DFT results

According to PBEsol, Ta3CN2 (Amm2) (+2.25% uniaxial strain along [010], other dimensions held) has an average nearest-neighbour interatomic distance of 2.094 Å, a shortest N–X distance (X in the first shell) of 2.041 Å and a longest N–X distance (X = first-shell neighbor) of 2.205 Å.